## Ge(111) surface covered with adsorbed hydrogen, reaction SiH2Cl2(g) + H* → SiH2Cl* + HCl(g) (exchange with a surface group; the two bonds swap partners) at a surface Ge atom, 1.25 nm² cell
HSE06-D3(BJ)//r2SCAN+rVV10 results
remark: not checked against measurements
ΔE‡ (from the adsorbed state): 1.89 eV
ΔETS with reactants at infinite separation as reference: 1.55 eV
reverse activation energy from the adsorbed products: 1.50 eV
energetic span of the reaction path, desorption included (largest rise from any state to a later one): 1.89 eV

## hafnium dioxide (HfO2) (space group Pca2_1, #29), V_O, on the O site with 4 Hf neighbours at a mean 2.18 Å, net spin 1 μB at charge -1 and 0 μB at charge -2
r2SCAN results
remark: such values missed their lab check
E_rel (q = -1, from the q = -2 geometry): 0.73 eV
mean number of phonons emitted (Huang–Rhys factor) on relaxing in charge state -1 from the charge -2 geometry: 22
accepting-mode phonon energy ħΩ for charge state -1, along the -1/-2 configuration coordinate: 24 meV
E_rel (q = -2, from the q = -1 geometry): 0.62 eV
mean number of phonons emitted (Huang–Rhys factor) on relaxing in charge state -2 from the charge -1 geometry: 17
accepting-mode phonon energy ħΩ for charge state -2, along the -1/-2 configuration coordinate: 23 meV

## gaseous ZrF(NMe2), name: (dimethylamido)fluorozirconium
PBE0-D3(BJ)//ωB97X-D3(BJ) results
remark: the singlet is spin-contaminated, so the true gap may differ much; a ground state's spin is unsure
electronic energy difference (singlet minus triplet): 0.08 eV

## gas-phase ion-pair formation e⁻ + Mg(NH2)(NEtMe) → Mg(NH2)⁻ + NEtMe⁺ (rearranged) + e⁻
CCSD(T)//ωB97X-D3(BJ) results
remark: not checked against measurements
Eth (thermochemical, 0 K): 7.19 eV

## amorphous Al2O3 with 7.2 OH per nm², reaction O-H* + WOCl4 → O-WOCl3* + HCl, 1.11 nm² cell
r2SCAN+rVV10 results
remark: not checked against measurements; one patch of a glass that a learned potential made; other bonds change too; the slab has a lower form
energy change of reaction from isolated reactants to adsorbed products: -1.77 eV
reaction energy from the separated reactants to the separated products: -1.25 eV
by-product desorption energy: 0.52 eV

## InGaZnO4 in a low-density amorphous state at 5.53 g/cm³, In atom (bonded to 5 O; to 6 O without the defect; 2.23 Å from the defect) at an O vacancy (charge +2; the missing O was bonded to 1 In and 3 Zn; nearest metals Zn at 2.1 Å, In at 2.2 Å, Zn at 2.7 Å, Zn at 2.8 Å and Ga at 3.3 Å)
r2SCAN results
remark: not checked against measurements; a learned potential made the glass; without the cell's charged background, about 0.2 eV higher per unit of positive charge; with the core hole its sign may differ
In 1s binding energy shift without final-state effects, relative to the In average in the defect-free film: 0.95 eV
defect-induced initial-state shift in the In 1s binding energy of the same atom: 0.64 eV

## a bilayer of α-In2Se3-type Ga2S3 (fourfold side down) in AbBcA CbBaC stacking, sites lettered from the bottom, anions in capitals
rev-vdW-DF2 with spin-orbit coupling results
remark: not checked against measurements
top of the valence band at 0.31 of the distance from Γ to M referred to the vacuum level above: -6.957 eV
layer 1 character of the valence-band maximum (bottom layer = 1): 0.00 %
layer 2 character of the valence-band maximum (bottom layer = 1): 100 %
CBM at Γ vs. vacuum (top surface): -6.646 eV
layer-resolved CBM weight (layer 1, numbered bottom to top): 97 %
layer-resolved CBM weight (layer 2, numbered bottom to top): 3 %

## HONH⁻ + H dissociation channel of gas-phase NH2OH⁻ (a loose complex of fragments), parent molecule: hydroxylamine
ωB97M-V//ωB97X-D3(BJ) results
remark: not checked against measurements; the ion is at best metastable
dissociation energy D_0: 3.38 eV

## gas-phase dissociative electron attachment e⁻ + Zr(iPr)(OMe)3 → Zr(OMe)3⁻ + iPr
ωB97M-V//ωB97X-D3(BJ) results
remark: not checked against measurements
Eth (thermochemical, 0 K): 2.41 eV

## gas-phase dissociative electron attachment e⁻ + GeMe3F → GeMe2F + CH3⁻
PBE0-D3(BJ)//ωB97X-D3(BJ) results
remark: not checked against measurements
Eth (thermochemical, 0 K): 3.45 eV

## gas-phase reaction Ca(iPr-fmd)2 → Ca(iPr-fmd) + iPr-fmd, iPr-fmd: N,N'-diisopropylformamidinato
a collision-limit estimate on ωB97M(2)//PBE0-D3(BJ) results
remark: not checked against measurements
log10 of an upper bound on the high-pressure rate constant in s⁻¹ at 200 °C: -27.7
log10 of an upper bound on the high-pressure rate constant in s⁻¹ at 300 °C: -19.2
log10 of an upper bound on the high-pressure rate constant in s⁻¹ at 400 °C: -13.3

## H on O's site in a stack of amorphous HfO2 and amorphous SiO2 between TiN(001) electrodes with 1.7 more O per nm², 2.1 Å from the electrode's outer plane at interface 1 (with the amorphous HfO2), at a site bonded to 2 Hf + 1 Ti, 8.6×10¹³ per cm²
PBEsol results
remark: one site in one model; not checked against measurements
formation energy at the Fermi energy of the electrode, using H2 and O2 molecules as chemical potential references: 4.80 eV